When orthorhombic LaIrZn [#62] is calculated with DFT-r2SCAN, the ρλ along the worst axis is 28.0 ×10⁻¹⁶ Ω m².
We ran DFT-r2SCAN on monoclinic Sr2Rh2Al3 [#12] and found that its reflectance at a wavelength of 450 nm is 44 %, its reflectance at a wavelength of 550 nm is 48 %, its reflectance at a wavelength of 633 nm is 47 % and its reflectance at a wavelength of 650 nm is 48 %.